First-principles data

BiGaO3 (I4/m) / optB86b-vdW / density: 7.96 g/cm³ / energy above competing phases: 36 meV/atom
LiZn2ScS4 (P3m1), (10-13)-oriented surface / r2SCAN+rVV10 (remark: may be polar) / surface energy: 0.8 J/m²
Ba3Ti3H2O6 (Cmcm) / r²SCAN / net moment: 0.0 μB per atom
Y3Fe4Ni2Ge6 (I4/mmm) / r²SCAN / shear modulus: 56 GPa / Young's modulus: 144 GPa
Li2Co2Rh2Ga5 (R-3m) / r²SCAN / net moment: 0.0 μB per atom
Cu2Ni4Se5 (P63/mmc) / r2SCAN+rVV10 / energy of formation: -0.2 eV per atom
molybdenum trisulfide (P-1) / r2SCAN+rVV10 / density: 4.37 g/cm³ / energy above competing phases: 282 meV/atom / cohesive energy: 4.27 eV/atom / states at Fermi level: 0.29 per eV per atom
neodymium magnesium titanate (P21/c) / r²SCAN / volume: 12 Å³ per atom
LiPN2 (Pca21) / HSE06 / computed least direct gap: 5.99 eV
HoCdMnScO6 (P4/nmm) / r2SCAN+U (remark: 4f moments left out) / net moment: 0.0 μB per atom
magnesium metasilicate (Cc) / r²SCAN / shear modulus: 22 GPa / Young's modulus: 58 GPa [experiment: MgSiO3 (enstatite, orthorhombic pyroxene): shear modulus 75.7 GPa (298 K, isotropic average); MgSiO3 (phase not stated): Young's modulus 90 GPa (ceramic)]
MgMnScO4 (P31m) / r2SCAN+U (remark: the magnetic order is undecided) / largest atomic moment: 3.24 μB / magnetisation: 0.20 T